Computed values

## Ti in P63/mmc, Cl trapped at a vacancy, vacancies in equilibrium, under 1 bar each of HCl and H2, if no compound forms
r2SCAN results
remark: not checked against measurements
log10 of the chlorine solubility (atoms per host atom) at 100 °C: -24.6
log10 of the chlorine solubility (atoms per host atom) at 400 °C: -15.5
log10 of the chlorine solubility (atoms per host atom) at 800 °C: -11.2

## TaSi2 in P6222, interstitial Cl, under 1 bar of Cl2, if no compound forms
r2SCAN+rVV10 on rescaled r2SCAN geometries results
remark: not checked against measurements
log10 of the chlorine solubility (atoms per host atom) at 100 °C: -93.4
log10 of the chlorine solubility (atoms per host atom) at 400 °C: -53.8
log10 of the chlorine solubility (atoms per host atom) at 800 °C: -35.4